Simulation summary

We ran HSE06 with spin–orbit coupling on the InxGa1−xN (x = 0.25)/In0.375Al0.1875Ga0.4375N heterojunction, coherently strained to (0001)-oriented ZnO (remark: this method failed a lab check: barrier for holes) and found that its hole barrier from the first layer into the second is 0.0231 eV.